InGaZnO4 (P2/m, no. 10), Se dopant on an O site, ordered-cation cell, O site, neighbours 1 Ga + 3 In, d_avg = 2.15 Å, M = 1 μB (q = +1), M = 0 μB (q = 0), metastable at q = +1 by HISS (remark: one charge is never the lowest (negative U); such values missed their lab check) → emission FWHM at 0 K for electron capture in charge state +1 0.49 eV
m-HfO2, C interstitial, spin-polarized, total moment 1 μB at charge state -1 and 0 μB at charge state -2, not the lowest-energy structure but a metastable one at charge state -1 by DFT-r2SCAN (remark: one charge is never the lowest (negative U); such values missed their lab check) → emission FWHM at 0 K for electron capture in charge state -1 0.50 eV